Computed values

- Be4FeSi in F-43m: PET-OMat-S (machine-learned potential) VRH shear modulus G 164.2 GPa, Young's modulus (Voigt–Reuss–Hill average) 371.0 GPa, elastic stiffness constant C11 421.2 GPa, elastic stiffness constant C12 39.74 GPa, elastic stiffness constant C44 148.6 GPa, polycrystalline Poisson's ratio ν (Hill average) 0.130
- CaCoRuGe2 in No. 119: MACE-MPA-0 (machine-learned potential) VRH shear modulus G 47.48 GPa, Young's modulus (Voigt–Reuss–Hill average) 121.8 GPa, elastic stiffness constant C11 149.3 GPa, elastic stiffness constant C12 59.44 GPa, elastic stiffness constant C13 71.64 GPa, elastic stiffness constant C33 137.0 GPa
- CrBr2 in Cmc21: rVV10 (remark: not the ground state) VRH shear modulus G 10.05 GPa, Young's modulus (Voigt–Reuss–Hill average) 26.02 GPa, max. atomic spin moment ms 3.641 μB, polycrystalline Poisson's ratio ν (Hill average) 0.294
- Sr2AuSn in No. 38: MACE-MPA-0 (machine-learned potential) (remark: doubtful: it relaxed to a cell whose proportions differ from the given one's by over 8%) VRH shear modulus G 14.14 GPa, Young's modulus (Voigt–Reuss–Hill average) 36.62 GPa, polycrystalline Poisson's ratio ν (Hill average) 0.295, polycrystalline longitudinal sound velocity 2.815 km/s, polycrystalline transverse sound velocity 1.517 km/s, elastic Debye temperature θD 156.9 K